{"compound": "WC", "space_group": "P6̄m2, hexagonal", "system": "point defect Sᵢ, kick-out configuration with S on the C site, in equilibrium with 1 bar H₂S and 1 bar H₂, provided no compound precipitates", "method": "r²SCAN", "remark": "not checked against measurements", "log₁₀ ceq (dissolved S atoms per host atom, T = 100 °C)": -85.6, "log₁₀ ceq (dissolved S atoms per host atom, T = 400 °C)": -48.6, "log₁₀ ceq (dissolved S atoms per host atom, T = 800 °C)": -31.3}
{"compound": "TaSi₂", "space_group": "P6₂22, hexagonal", "system": "point defect Sᵢ, kick-out configuration with S on the Si site, in equilibrium with 1 bar H₂S and 1 bar H₂, provided no compound precipitates", "method": "r²SCAN", "remark": "not checked against measurements", "log₁₀ ceq (dissolved S atoms per host atom, T = 100 °C)": -75.6, "log₁₀ ceq (dissolved S atoms per host atom, T = 400 °C)": -43.0, "log₁₀ ceq (dissolved S atoms per host atom, T = 800 °C)": -27.7}
{"compound": "ZrSi₂", "space_group": "Cmcm, orthorhombic", "system": "point defect Sᵢ, S_Si plus the kicked-out Si atom, p_S₂ = 1 bar, competing compounds not considered", "method": "PBEsol on rescaled r2SCAN geometries", "remark": "not checked against measurements", "log₁₀ ceq (dissolved S atoms per host atom, T = 100 °C)": -36.0, "log₁₀ ceq (dissolved S atoms per host atom, T = 400 °C)": -21.9, "log₁₀ ceq (dissolved S atoms per host atom, T = 800 °C)": -15.3}
{"compound": "Al", "space_group": "Fm3̄m, cubic", "system": "point defect Sᵢ, H₂S and H₂ partial pressures of 1 bar each, compound formation neglected", "method": "r2SCAN+rVV10 on rescaled r2SCAN geometries", "remark": "not checked against measurements", "log₁₀ ceq (dissolved S atoms per host atom, T = 100 °C)": -31.1, "log₁₀ ceq (dissolved S atoms per host atom, T = 400 °C)": -18.3, "log₁₀ ceq (dissolved S atoms per host atom, T = 800 °C)": -12.2}